DFT-PBEsol gives a neutral K interstitial in KHBrI in Pm (48-atom cell) (remark: doubtful: the moment doesn't fit the electron count, so bands are partly filled on this k-mesh) a net magnetic moment of the simulation cell (spin only) of 0.750 μ_B and a largest atomic spin magnetic moment of 0.047 μ_B. DFT (r2SCAN) gives the Sr_Sc defect in Sc₂Ba₂O₅ in P4/mmm, no. 123 (site fraction 1/8) a net magnetic moment of the simulation cell (spin only) of 1.001 μ_B and a largest atomic spin magnetic moment of 0.171 μ_B. DFT-PBEsol predicts that the Na_Ca defect in CaSO₄ in P6₄22, no. 181 (site fraction 1/6) has a net magnetic moment of the simulation cell (spin only) of 0.979 μ_B and a largest atomic spin magnetic moment of 0.059 μ_B. PBEsol+U predicts that the Vac_In× defect (site 2 of 2) in HfIn₂MnO₆ in R3, no. 146 (calculated in a cell of 40 atoms) has a net magnetic moment of the simulation cell (spin only) of 17 μ_B and a largest atomic spin magnetic moment of 4.671 μ_B. AM05 gives the Al_Cu defect in CuCNS in P6₃mc, no. 186 (site fraction 1/18) a net magnetic moment of the simulation cell (spin only) of 2 μ_B and a largest atomic spin magnetic moment of 0.279 μ_B. hybrid DFT (HSE06) gives the La_Ba× defect in TaLaBa₂O₆ in R-3, no. 148 (calculated in a cell of 30 atoms) (remark: doubtful) a net magnetic moment of the simulation cell (spin only) of 1 μ_B. PBEsol+SOC gives Hf substituting for Ca in cubic CaSiO3 perovskite in Pm-3m (1 in 8) (remark: doubtful: the moment doesn't fit the electron count, so bands are partly filled on this k-mesh) a net magnetic moment of the simulation cell (spin only) of 1.5 μ_B, a largest atomic spin magnetic moment of 0.963 μ_B and a largest magnitude of the atomic orbital moment μL of 0.343 μ_B. DFT (r2SCAN) gives the P_As defect in Co₂CuAs₂O₈ in P-1, no. 2 (site fraction 1/8) a net magnetic moment of the simulation cell (spin only) of 28 μ_B and a largest atomic spin magnetic moment of 2.646 μ_B.